First-principles data

Crystal, Symmetry, System, experiment, Theory, Remark, Result
ScPd2Pb intermetallic, "Fm-3m, #225", "Bi replacing Pb, 25% Bi", -, LAK, -, D(E) averaged from about 0.4 eV below to about 0.4 eV above EF 0.423 states/eV per atom
AlPSiS, "P3m1, #156", -, -, rVV10, -, CBM effective mass 0.51 m_0
Al2BAs3, Imm2, "(010) surface, 11.4 Å film", -, PET-OMat-S+D3(BJ) (machine-learned potential), -, surface energy σ 1.18 J m⁻²
strontium rhodium oxide SrRh2O6, "P-31m, #162", -, -, PBEsol+SOC, -, D(E) averaged from about 0.4 eV below to about 0.4 eV above EF 0.771 states/eV per atom; highest spin magnetic moment among all atomic sites 0.506 μB; largest single-atom μ_orb (magnitude) 0.011 μB
BaMg2S3, Immm, "(010) surface, 10.3 Å film", -, HSE06, -, mean nearest-neighbour distance 2.583 angstrom; slab thickness between the outermost nuclei 8.085 angstrom; shortest interatomic distance 2.427 angstrom
titanium germanide Ti5Ge, "Cmmm, #65", "(100) surface plane, 3.9 Å film", -, PBEsol, -, electron work function 3.80 eV
indium gallium aluminum phosphide InGa3AlP5, "Imm2, #44", "(100) surface plane, 5.9 Å film", -, HSE06, -, computed band gap 0.83 eV
VMnIr2 intermetallic, "P4/mmm, #123", -, -, optB88-vdW, doubtful, D(E) averaged from about 0.4 eV below to about 0.4 eV above EF 0.883 states/eV per atom; spin polarisation in the vicinity of the Fermi level -32.07 %; highest spin magnetic moment among all atomic sites 2.406 μB
YPtAu2 intermetallic, "I4/mmm, #139", "(100) surface plane, 6.1 Å film", -, PBEsol, -, surface energy σ 1.60 J m⁻²
graphite (carbon), "P63/mmc, #194", -, "a = 2.46, c = 6.69 Å (graphite, 293 K)", r²SCAN+rVV10, -, unit-cell edge length a 2.456 angstrom; c 6.628 angstrom
chalcopyrite zinc silicon diarsenide, "I-42d, #122", "B replacing Zn, 1 in 8", -, vdW-DF, doubtful: it includes the strain energy of another functional's geometry, ΔE_sub 2.40 eV
barium platinum silicide Ba2PtSi, "Amm2, #38", -, -, PET-OMat-S (machine-learned potential), -, bulk modulus 38 GPa
titanium nickel telluride TiNi2Te3, "P21/m, #11", "neutral Ti antisite on the Te site (next to 2 Ni and 2 Ti), 24-atom cell", -, r2SCAN, -, D(E) averaged from about 0.4 eV below to about 0.4 eV above EF 0.765 states/eV per atom
Au2SnS2Te, "Cmc21, #36", -, -, PBEsol, -, heat of formation -0.08 eV/atom
rhodium iron nickel oxide RhFeNi2O6, "R3, #146", -, -, r2SCAN, -, highest spin magnetic moment among all atomic sites 3.871 μB
hafnium copper silicide HfCu2Si2, "I4/mmm, #139", "(100) surface plane, 3.7 Å film", -, PET-MAD-S 1.6 (machine-learned potential), -, surface energy σ 1.86 J m⁻²
scandium(III) phosphate, "Cmcm, #63", -, -, PBEsol, -, heat of formation -2.96 eV/atom
InCrO3, Pnma, "(001) surface, 7.7 Å film", -, PBEsol, not the ground state, electron work function 4.51 eV
ZrRh intermetallic, "Cmcm, #63", -, -, r2SCAN, -, D(E) averaged from about 0.4 eV below to about 0.4 eV above EF 0.497 states/eV per atom; modulus of rigidity (Hill average) 54.96 GPa; Hill-averaged Young's modulus 149.1 GPa; ν_VRH 0.357; isotropic aggregate VP 5.260 km/s; polycrystalline shear wave velocity 2.482 km/s
WMo3Se7Te, "Pm, #6", "neutral W antisite on the Mo site (next to 6 Se), 24-atom cell, from the pure elements", -, r²SCAN+rVV10, -, defect formation enthalpy ΔHf 0.44 eV
copper indium aluminum selenide Cu2InAlSe4, "Fmm2, #42", -, -, r2SCAN, -, unit-cell edge length a 8.053 angstrom; unit-cell edge length b 8.051 angstrom; c 11.35 angstrom; ρ_calc 5.278 g cm⁻³; mean nearest-neighbour distance 2.438 angstrom; mean nearest-neighbour (NN) distance of indium for a coordination number of 4 2.618 angstrom
Ta2Cr2O11, R-3m, "sheet, 1 layer", -, r²SCAN+D3(BJ), -, mean nearest-neighbour distance 1.715 angstrom; z_max − z_min of the atomic positions 8.788 angstrom; unit-cell edge length a 5.519 angstrom
mercury phosphide HgP2, "P43212, #96", "(001) surface plane, 9.8 Å film", -, HSE06, -, computed band gap 1.90 eV
rubidium lithium lead chloride RbLiPbCl6, "P312, #149", "(11-20) surface plane, 9.9 Å film", -, HSE06, -, surface energy σ 0.19 J m⁻²
KCNS, "Pbcm, #57", "neutral K vacancy defect, 32-atom cell", -, LDA, doubtful, total magnetization of the cell 0.431 μB; highest spin magnetic moment among all atomic sites 0.052 μB
Nb3NiSe6, P6322, "Ga substituting for Ni, 1 in 4", -, PET-OMat-S (machine-learned potential), not the ground state, ΔE_sub -0.52 eV
Zr6RuTeSe, "P-6, #174", -, -, PET-OMat-S (machine-learned potential), -, modulus of rigidity (Hill average) 43.60 GPa; Hill-averaged Young's modulus 115.4 GPa; maximum zone-centre vibrational frequency of the computational cell 214.6 cm⁻¹; ΔE_mix vs. P-62m Zr6RuTe2 and P-62m Zr6RuSe2 -0.050 meV per atom; ν_VRH 0.323; isotropic aggregate VP 4.703 km/s
Ta5Fe intermetallic, "P4/mmm, #123", "(110) surface plane, 4.5 Å film", -, r2SCAN, doubtful, D(E) averaged from about 0.2 eV below to about 0.2 eV above EF 1.058 states/eV per atom
NiGeO3, R-3, "(0001) surface, 13.6 Å film", -, HSE06, -, mean nearest-neighbour distance 1.886 angstrom; slab thickness between the outermost nuclei 12.25 angstrom; shortest interatomic distance 1.848 angstrom
Cu5Sn intermetallic, "F-43m, #216", "neutral Cu vacancy defect (6-fold site), 24-atom cell, Cu-rich", -, r2SCAN, -, defect formation enthalpy ΔHf 0.72 eV
NaGaGeO4, "I-4, #82", "neutral Ge vacancy defect, 35-atom cell, from the pure elements", -, PBEsol, -, defect formation enthalpy ΔHf 11.87 eV
MnRhNiGa intermetallic, "F-43m, #216", "neutral Mn vacancy defect, 32-atom cell, from the pure elements", -, r2SCAN, -, defect formation enthalpy ΔHf 1.85 eV